First-principles data

Compound & Space group & System & measured & Method & Remark & Result \\
\hline
hexagonal FeCo(11-20) & P-6m2, hexagonal & 8.5 Å film & - & PBE & doubtful & work function 4.29 eV \\
Ge4H & - & 2D form, with Br for the outermost H & - & HSE06 & - & calculated band gap 0.73 eV \\
WN & P63mc & neutral W vacancy, 36-atom cell & - & r²SCAN+rVV10 & - & density of states within about 0.4 eV of the Fermi level 0.560 states/eV per atom \\
monoclinic TiNbSiGe(010) & Cm, monoclinic & 5.4 Å film & - & WC & - & calculated band gap 0.00 eV \\
Mo(110) & - & 4.5 Å film & Mo (bcc, Im-3m): mean surface energy 2.2 J/m² & PBEsol & doubtful: it includes the strain energy of another functional's geometry & surface energy 3.02 J/m² \\
ScAlN2 & - & (11-20) surface slab, about 8 Å thick ({110} on the underlying cubic axes), with B for the outermost Al & - & PBE & - & electron affinity 2.98 eV \\
monoclinic Zn2Cd2S3Se & Cm, monoclinic & - & - & GLLB-SC & - & calculated band gap 2.30 eV \\
Pt2AuAg & C2/m & - & - & EAM (force field) & - & volume 15.6 Å³ per atom \\